First-principles data

Q: What does MACE-MPA-0 (machine-learned potential) give for CsCuCl3 in C2221?
A: The energy of formation is -1.3 eV per atom.

Q: What does PBEsol give for CN2PbTi2 in P3m1?
A: The energy of formation is -0.6 eV per atom.